Simulation summary

Calculations on H-lanthanum borate [P21/m, no. 11] with hybrid DFT (HSE06) yield a calculated energy band gap of 6.2 eV. Calculations on barium zinc oxysulfide (BaZnOS) [Cmcm, no. 63] with AFQMC on cohesion (with the RPA's size correction) yield a cohesive energy from auxiliary-field quantum Monte Carlo of 4.328 eV/atom and a fraction of the cohesive energy due to electron correlation of 37 %. Calculations on the (210) Al2GeMgN4 surface [Pmn21, no. 31] with DFT (r2SCAN) yield a specific surface energy of 2.1 J/m². With derived from the RPA on formation and cohesion (on r²SCAN's orbitals), we obtain for Al2GeO5 [Cmcm, no. 63] an E_form(RPA) normalised by the number of O atoms of -4.46 eV. With DFT (r2SCAN), we obtain for Al3Fe4Si [P4/mmm, no. 123] (NSP calculation) a formation energy per atom of -0.2 eV/atom. Calculations on AgInSe4Si [I-4, no. 82] with GW (G0W0 from r²SCAN) yield a calculated energy band gap of 2.5 eV. Calculations on AuNbS2 [P-6m2, no. 187] with DFT (r2SCAN) yield a formation energy per atom of -0.9 eV/atom. With r²SCAN+rVV10, we obtain for TlYTe4 [P4/nbm] a calculated energy band gap of 0.2 eV. With DFT (r2SCAN), we obtain for the (102) surface of MgBeSi2P4 [I-4] a specific surface energy of 1.0 J/m². With hybrid DFT (HSE06), we obtain for cristobalite-type boron arsenate a calculated direct gap Eg^dir of 7.26 eV. Calculations on CALYO (CaYAlO4) [Aem2, no. 39] with DFT (r2SCAN) yield a K0 of 167 GPa. With spin-polarised G0W0 from HSE06, we obtain for Ruddlesden–Popper Sr3V2O7 [I4/mmm] a separation between the conduction band edge and the lowest unoccupied d level in G₀W₀ starting from HSE06 of 0.00 eV. With r²SCAN+U, we obtain for Li2Mn3O7 [P-1, no. 2] a K0 of 99 GPa. Calculations on YFe8In4 [I4/mmm] with DFT (r2SCAN) yield a D_calc of 7.84 g/cm^3, a formation energy with respect to competing phases of 187 meV atom⁻¹, a cohesive energy per atom of 3.90 eV/atom and a DOS at the Fermi level of 0.49 per eV per atom. With DFT (r2SCAN), we obtain for AgZn2AlS4 [I-4] a D_calc of 4.01 g/cm^3, a formation energy with respect to competing phases of 24 meV atom⁻¹ and a cohesive energy per atom of 3.58 eV/atom. With DFT (r2SCAN), we obtain for Mg4S6Si [Cc, no. 9] a volume per atom of 22 Å3/atom. Calculations on FeGe4Sm2 [Amm2, no. 38] with DFT-PBEsol (remark: 4f moments left out; the magnetic order is undecided) yield a largest local moment of 0.60 μB, a μ_0M_s of 0.00 T, an abs((N_↑ − N_↓)/(N_↑ + N_↓)) at EF of 0.00 % and a magnetic energy difference ΔE = E_other − EFM (lowest-energy other order) of -2 meV per magnetic atom. With AFQMC on cohesion (against r²SCAN), we obtain for Ge2Li4N6Sr3 [C2/m, no. 12] an AFQMC correction to the cohesive energy of 0.04 eV/atom. With diffusion Monte Carlo on cohesion (with LDA's fixed nodes, against r²SCAN), we obtain for AlPO4 [P21] a cohesive energy correction ΔE_coh from diffusion quantum Monte Carlo of -0.01 eV/atom. Calculations on the (100) Ir2MnTa surface [P4/mmm, no. 123] with DFT (r2SCAN) yield a specific surface energy of 2.7 J/m². With r²SCAN+rVV10, we obtain for Cl2Li5PS4 [Amm2, no. 38] a D_calc of 2.01 g/cm^3, a formation energy with respect to competing phases of 17 meV atom⁻¹ and a cohesive energy per atom of 3.63 eV/atom. Calculations on the (100) AlCa3Sb3 surface [Pnma, no. 62] with DFT (r2SCAN) yield an ionization potential of 3.7 eV. With r²SCAN+rVV10, we obtain for the (102) Ga4Sb2SeSn surface [I-42m, no. 121] an ionization potential of 4.8 eV. Calculations on NOS2Y3 [C2/m, no. 12] with DFT (r2SCAN) yield a volume per atom of 19 Å3/atom.